Computed values

According to HSE06, HfZr₂CoNi₂Al₃ in #38 (-2% biaxial strain parallel to (001)) has a cell volume per atom of 15.3 Å³/atom.